Experimentally, AlF3 (R-3c) has a cohesive energy of 5.3571 eV per atom (298 K, standard enthalpy of atomisation). Experimentally, AlF3 (trigonal, R-3c) has a density of 3.1 g/cm³. r2SCAN+rVV10 gives cubic aluminium fluoride a density of 3.02 g/cm³ and a cohesive energy of 5.49 eV per atom.
r2SCAN+rVV10 gives Li<sub>2</sub>MgAs<sub>2</sub> (C2/m, No. 12) a density of 3.62 g/cm³, a cohesive energy of 2.89 eV per atom and a N(E<sub>F</sub>) of 0.012 per eV per atom.
r2SCAN gives ScNiCuAl(110) surface (F-43m, No. 216) (no spin) a vacuum work function of 3.8 eV.
r2SCAN gives CuV<sub>8</sub>O<sub>20</sub> (Pmm2, No. 25) a shear modulus of elasticity of 27 GPa and a modulus of elasticity in tension of 69 GPa.
r2SCAN predicts that NbF (niobium monofluoride) (P2<sub>1</sub>/c, No. 14) has a V/N of 19 Å³/atom.
r2SCAN gives orthorhombic cobalt diselenide (Pnnm, No. 58) a highest magnetic moment on any atom of 1.12 μ_B, a magnetization of 0.22 T, an absolute value of the spin polarization at E<sub>F</sub> of 100 % and a ferromagnetic stabilization energy relative to the lowest competing magnetic order of 68 meV per magnetic atom.
r2SCAN gives CaY<sub>2</sub>Ag<sub>2</sub>O<sub>5</sub> (Pmmn, No. 59) a density of 5.81 g/cm³, a decomposition energy ΔE<sub>d</sub> (compound minus competing phases) of 126 meV atom⁻¹ and a cohesive energy of 5.53 eV per atom.
r2SCAN gives TiRu3B2 (Pm) a V/N of 11 Å³/atom.